Simulation summary

[a mean-field microkinetic model on optB88-vdW//rev-vdW-DF2 (worse than guessing on published processes)] thermal ALD of Rh films on a Rh(111) substrate by alternating pulses of (EtCp)Rh(CHD) and H2O2, doses: 10 Pa for 2 s then 100 Pa for 10 s, with 5 s purges, chd: 1,3-cyclohexadiene (remark: this model missed its lab check; depends on steps whose barriers are unknown; the model has no sink for the precursor's carbon, so any that stays limits growth): lowest temperature of the ALD window (scanned from 50 to 400 °C) = 200 °C
[optB88-vdW//r2SCAN+rVV10] amorphous TiO2 film surface with an areal OH density of 4.1/nm², reaction O-[C3H9Si]* + Ti(NMe2)4 → O-Ti(NMe2)3* + [C3H9Si]NMe2 (Ti(NMe2)4 = tetrakis(dimethylamido)titanium) at a full inhibitor layer of (dimethylamino)trimethylsilane (bound by SiMe3(NMe2) + H* → SiC3H9* + C2H7N; 3.4 per nm²), less one molecule per cell,, 1.46 nm² cell (remark: not checked against measurements; one patch of a glass that a learned potential made): transition-state energy (relative to the separated reactants) = 1.13 eV, activation barrier (from the adsorbed state) = 2.21 eV, reaction energy (from the separated reactants to the adsorbed products) = -0.82 eV, reaction energy (from the separated reactants to the separated products) = -0.41 eV
[r2SCAN+rVV10 with HSE06 band edges] 2H-WSe2, substitutional C impurity at the W site (remark: such peaks were too low in GaN): emission peak if radiative (electron capture at charge 0) = 0.74 eV
[harmonic transition-state theory on optB88-vdW//rev-vdW-DF2] *CH2C + *O → *CHC + *OH on Cu(111) (remark: the same calculation in rev-vdW-DF2 missed its lab check on barriers): log10 of the forward rate constant in s⁻¹ (200 °C, per site at unit coverages) = 5.8, log10 of the forward rate constant in s⁻¹ (300 °C, per site at unit coverages) = 7.0, log10 of the forward rate constant in s⁻¹ (400 °C, per site at unit coverages) = 7.9, log10 of the backward rate constant in s⁻¹ (300 °C, per site at unit coverages) = 5.4
[DD-PBE0 on HSE06 geometries] m-HfO2, vacant O site paired with a substitutional Ti impurity at the Hf site, charge -1, spin 1/2, on the O site with 3 Hf at a mean 2.08 Å, about C1 symmetry, nucleus: O with 2 Hf at 2.02 to 2.09 Å and 1 Ti at 2.04 Å, 2.04 Å from the atom with the most spin: isotropic ¹⁷O hyperfine coupling a = 6.12 MHz, axial ¹⁷O hyperfine coupling b (A∥ = a + 2b) = -1.48 MHz, net spin on the atom (in its Voronoi cell) = 0.013 electrons
[r2SCAN+rVV10] rutile TiO2, (001) film strained 50% of the way to the lattice of MoO2, space group I-4 (remark: not checked against measurements): mean bond length of Ti = 1.954 Å, shortest bond of Ti = 1.871 Å, effective coordination number of Ti = 5.6, largest displacement of Ti from its ideal site = 0.15 Å, largest displacement of O from its ideal site = 0.02 Å
[rev-vdW-DF2//r2SCAN+rVV10] clean Ru(0001), reaction HfCl4 → HfCl3* + Cl* at a full inhibitor layer of diethyl disulfide (bound by Et2S2 → 2 C2H5S*; 2.5 per nm²), less one molecule per cell,, 1.57 nm² cell (remark: not checked against measurements; from a constrained structure, not a true saddle; the inhibitors move aside, over an unknown barrier): transition-state energy (relative to the separated reactants) = -2.39 eV, activation barrier (from the adsorbed state) = 0.25 eV, shift of the transition-state energy by the inhibitor (inhibited less uninhibited surface, each at its best site) = -0.07 eV
[r2SCAN+rVV10] bare TiN(100) surface, reaction Hf(NMe2)4 → C8H23HfN4* + H* (by C-H scission, on the surface's metal atoms; Hf(NMe2)4 = tetrakis(dimethylamido)hafnium) at a full inhibitor layer of acetic acid (bound by AcOH → C2H3O2* + ½ H2; 5.6 per nm²), 1.78 nm² cell (remark: not checked against measurements; from a constrained structure, not a true saddle): transition-state energy (relative to the separated reactants) = 2.56 eV, shift of the transition-state energy by the inhibitor (inhibited less uninhibited surface, each at its best site) = 4.62 eV
[transition-state theory on optB88-vdW//r2SCAN+rVV10] methylated amorphous SiO2 with 2.8 Si-CH3/nm² and 1.4 OH/nm² (model of SiOCH), reaction O-H* + Ru(EtCp)2 → O-Ru(EtCp)* + EtCpH (Ru(EtCp)2 = bis(ethylcyclopentadienyl)ruthenium), 1.45 nm² cell, gas at 10 Pa (remark: r2SCAN+rVV10 missed its lab check on sticking probabilities; a higher saddle may lie on the way; one patch of a glass that a learned potential made; the slab may have a lower form): Arrhenius activation energy of the reaction from the adsorbed state (250 °C) = 1.77 eV, log10 of the rate constant of the reaction from the adsorbed state in s⁻¹ (250 °C) = -4.9, log10 of the reverse rate constant in s⁻¹ (250 °C) = 6.0, log10 of the forward rate per site in s⁻¹, ignoring the reverse reaction (250 °C) = -8.5
[PBEsol ΔSCF on r2SCAN geometries] beta-Si3N4, vacant N site paired with a substitutional C impurity at the N site, charge +2, on the N site with 3 Si at 1.73 Å and the N site with 3 Si at 1.73 to 1.74 Å, atom: N with 3 Si at 1.66 to 1.77 Å, 2.8 Å from the defect (remark: such values missed their lab check): core-level N 1s binding-energy shift (relative to the same site in the perfect crystal) = 1.67 eV, core-level N 1s binding-energy shift (relative to the mean over N's sites in the perfect crystal) = 1.77 eV
[DFT-LDA] Y-doped wurtzite AlN with Y on 8.33% of cation sites, stress-free, one quasi-random Al44Y4N48 cell, single domain (remark: the same calculation in r2SCAN+rVV10 missed its lab check): piezoelectric constant d33 = 8.7 pm/V, piezoelectric constant d31 = -3.6 pm/V, piezoelectric constant d15 = -3.7 pm/V, piezoelectric constant d33,f of a clamped film (along c) = 5.94 pm/V
[PBE0-D3(BJ)//ωB97X-D3(BJ)] gas-phase dissociation S(OH)(OiPr) → S(OiPr) + OH (remark: not checked against measurements): bond dissociation energy at 0 K = 3.01 eV